First-principles data

PET-OMat-S (machine-learned potential) predicts that rhombohedral In5Ga2PSb6 (R3m) has a bulk modulus of 40 GPa.
PET-OMat-S (machine-learned potential) gives tetragonal ZnGa2GeN4 (I-42m) a bulk modulus of 163 GPa.
PET-OMat-S (machine-learned potential) predicts that hexagonal NaPdSb (P6_3/mmc) has a bulk modulus of 64 GPa.
PET-OMat-S (machine-learned potential) predicts that La2Mn17 (R-3m) has a bulk modulus of 108 GPa.
PBEsol predicts that monoclinic Al5P2As2Sb (C2) (lattice fixed to that of Ga5P2As2Sb) has a bulk modulus of 79 GPa.
PBEsol predicts that FeCo4Pt (F-43m) (on the lattice of NbCo4Pt) has a bulk modulus of 191 GPa.
PBEsol predicts that rhombohedral Ga3AlBAs5 (R3m) has a bulk modulus of 77 GPa.
SevenNet-l3i5 (machine-learned potential) predicts that tetragonal MoCo2Ni (I-4m2) has a bulk modulus of 274 GPa.
PET-OMat-S (machine-learned potential) gives MgHgZn2S3Se (Cm) a bulk modulus of 57 GPa.
vdW-DF-cx predicts that MgTiIrAl (F-43m) has a bulk modulus of 159 GPa.
r2SCAN gives hexagonal Hf2AlO (P6_3/mmc) a bulk modulus of 161 GPa.
PET-MAD-S 1.6 (machine-learned potential) gives cubic Sc4Te3Se (Pm-3m) (ordering with Imma symmetry, 50% of pairs unlike) a bulk modulus of 71 GPa.